DFT results

Crystal; Symmetry; Method; Result
Pt3Pb2Se2; Cmcm; r2SCAN+rVV10; "largest principal plasma frequency 2.91 eV; difference between the maximum and minimum plasma frequencies 0.95 eV"
CaIn5N2; R-3m; r2SCAN+rVV10; "largest principal plasma frequency 5.27 eV; difference between the maximum and minimum plasma frequencies 4.08 eV"
Li2ZnSi; P6_3/mmc; r2SCAN+rVV10; "largest principal plasma frequency 3.48 eV; difference between the maximum and minimum plasma frequencies 1.70 eV"
TlNi2Te2; I4/mmm; r2SCAN+rVV10; "largest principal plasma frequency 4.02 eV; difference between the maximum and minimum plasma frequencies 0.98 eV"
CaHf2S4; R-3m; r2SCAN+rVV10; "largest principal plasma frequency 4.90 eV; difference between the maximum and minimum plasma frequencies 4.05 eV"
Ac3Si3F2; Cmcm; r2SCAN+rVV10; "largest principal plasma frequency 3.31 eV; intermediate plasma frequency ωp normalized to the smallest ωp 3.7"
LaPtAl4Ge2; R-3m; r2SCAN+rVV10; "largest principal plasma frequency 3.88 eV; difference between the maximum and minimum plasma frequencies 1.51 eV"
LuZrSb; I4/mmm; r2SCAN+rVV10; "largest principal plasma frequency 3.70 eV; intermediate plasma frequency ωp normalized to the smallest ωp 1.3"